DFT results

Within r²SCAN+rVV10, Pnma TlAgTe (001) with a Pnma dicalcium germanide (100) overlayer, lattice match 2 is found to have an interfacial work of separation of 1.29 J m-2, a shortest nearest-neighbour distance across the interface of 2.63 Å and a dipole potential step across the interface of -1.31 eV.

Pnnm iron diselenide (101) with a C2/m gallium oxide (100) overlayer was studied in r²SCAN+rVV10, where its interfacial work of separation equals 0.442 J m-2, its shortest nearest-neighbour distance across the interface equals 2.91 Å and its dipole potential step across the interface equals 0.516 eV.

I$\bar{4}$2d CuBSe$_{2}$ (110) with a P4/nmm Ba$_{2}$OTe (001) overlayer was studied in r²SCAN+rVV10, where its interfacial work of separation equals 0.329 J m-2, its shortest nearest-neighbour distance across the interface equals 3.31 Å and its dipole potential step across the interface equals -0.595 eV.

Within r²SCAN+rVV10, P4/nmm BaZrN$_{2}$ (001) with a Pmmn Cu$_{3}$Al (021) overlayer (remark: this method failed a lab check: work of separation) is found to have an interfacial work of separation of 1.56 J m-2.

Within r²SCAN+rVV10, Fddd scandium(III) sulfide (001) with an I4/mcm tribarium silicate (112) overlayer is found to have an interfacial work of separation of 1.57 J m-2, a shortest nearest-neighbour distance across the interface of 1.91 Å and a dipole potential step across the interface of -4.29 eV.

K on CdTe(110) was studied in DFT-r2SCAN, where its interfacial energy σ equals -1.87 J m-2.

Ti2NbAl5 (space group I4/mmm) was studied in DFT-r2SCAN, where its energy released on reaction with solid magnesium equals 0.00 eV per Mg atom and its mass of Mg taken up in step 1 relative to initial sample mass equals 0.0 %.

Within r²SCAN+rVV10 with HSE06 band edges, P2$_{1}$ ditellurium pentoxide (001) covered by Fd$\bar{3}$m ZrMo$_{2}$ (111) (remark: this method failed a lab check: a barrier's change between two metals on one substrate) is found to have a Schottky barrier to the conduction band of 0.630 eV and a Schottky barrier to the valence band of 2.71 eV.

the interface of gallium phosphide with Al$_{0.5}$Ga$_{0.5}$P on Al$_{0.5}$Ga$_{0.5}$P(001) was studied in HSE06 + SOC, where its CBO (Al$_{0.5}$Ga$_{0.5}$P − GaP) equals -0.260 eV, its VBO (GaP − Al$_{0.5}$Ga$_{0.5}$P) equals 0.311 eV, its theoretical E$_{g}$(GaP) equals 2.18 eV and its theoretical E$_{g}$(Al$_{0.5}$Ga$_{0.5}$P) equals 2.23 eV.

Within r²SCAN+rVV10, F$\bar{4}$3m cadmium telluride (110) with a Fm$\bar{3}$m lithium telluride (110) overlayer is found to have an interfacial work of separation of 0.741 J m-2, a shortest nearest-neighbour distance across the interface of 2.78 Å and a dipole potential step across the interface of -0.525 eV.

the interface of β-AlGaO$_{3}$ with β-Al$_{1.5}$Ga$_{0.5}$O$_{3}$ on β-Al$_{1.25}$Ga$_{0.75}$O$_{3}$(001) was studied in a dielectric-dependent hybrid + SOC (remark: this method failed a lab check: barrier for holes), where its VBO (β-AlGaO$_{3}$ − β-Al$_{1.5}$Ga$_{0.5}$O$_{3}$) equals 0.171 eV.

Within r²SCAN+rVV10, I4/mmm Pt2Si(101) on P4/nmm HfSiS(001) is found to have an interfacial work of separation of 0.988 J m-2, a shortest nearest-neighbour distance across the interface of 2.35 Å and a ΔΦ (Pt$_{2}$Si relative to HfSiS) of 0.274 eV.